DFT results

- La3Ni [Pnma]: DFT-r2SCAN average DOS within approximately ±0.4 eV of the Fermi level 1.148 states/eV per atom
- tetragonal BiAu3Sr4 [No. 139], Ag_Au (site 1 of 2), 1 in 15: DFT-r2SCAN average DOS within approximately ±0.4 eV of the Fermi level 0.464 states/eV per atom
- hexagonal Ir3Mo [No. 194]: vdW-DF3-opt1 average DOS within approximately ±0.4 eV of the Fermi level 0.650 states/eV per atom
- Sn5Ge8Si [Imm2], In substituting for Ge (site 6 of 8), 1 in 16: DFT (LDA) average DOS within approximately ±0.4 eV of the Fermi level 0.119 states/eV per atom
- tetragonal Al2Ni8RhNb [No. 123], Pt_Rh, 1 in 4: DFT-PBEsol average DOS within approximately ±0.4 eV of the Fermi level 0.893 states/eV per atom
- Cu5AlP [P4/mmm], neutral Cu vacancy (12-fold site), 28-atom cell: OFR2 average DOS within approximately ±0.4 eV of the Fermi level 0.335 states/eV per atom
- tetragonal Sn4AgPt3Sr2 [No. 115], Ag_Pt^0 (4-fold site), 30-atom cell: rev-vdW-DF2 average DOS within approximately ±0.4 eV of the Fermi level 0.442 states/eV per atom
- tetragonal Ag3PdLa4 [No. 123], Cd_Pd, 1 in 4: DFT-HSE06 average DOS within approximately ±0.4 eV of the Fermi level 0.707 states/eV per atom
- Mg8Ga2SnPb [I4/mmm]: MS-PBEl average DOS within approximately ±0.4 eV of the Fermi level 0.338 states/eV per atom, formation energy referenced to the P4/mmm phases of Mg4GaSn and Mg4GaPb 0.238 meV atom⁻¹
- rhombohedral AuNb2C [No. 166], V_Nb^0, 28-atom cell: WC average DOS within approximately ±0.4 eV of the Fermi level 0.527 states/eV per atom
- ScPt12Sn3 [P4/mmm]: r2SCAN+D3(BJ) average DOS within approximately ±0.4 eV of the Fermi level 0.418 states/eV per atom
- Pd3Sn [I4/mmm], neutral Sn-on-Pd antisite (site 2 of 2), 32-atom cell: OFR2 average DOS within approximately ±0.4 eV of the Fermi level 0.433 states/eV per atom
- tetragonal BiPd9Hf2 [No. 123], V_Pd^0 (site 3 of 4), 24-atom cell: r2SCAN+SOC average DOS within approximately ±0.4 eV of the Fermi level 0.325 states/eV per atom
- LaCu3O4 [Pm-3n], Ag substituting for Cu, 1 in 12: MS0 average DOS within approximately ±0.4 eV of the Fermi level 0.369 states/eV per atom
- monoclinic Mo2V2S4TeSe3 [No. 6]: TM average DOS within approximately ±0.4 eV of the Fermi level 0.278 states/eV per atom, spin polarization near the Fermi level -37.02 %, largest atomic spin magnetic moment 0.840 μ_B
- L1₂-ordered AgPt3, Li_Pt, 16.7% Li: DFT-r2SCAN average DOS within approximately ±0.4 eV of the Fermi level 0.581 states/eV per atom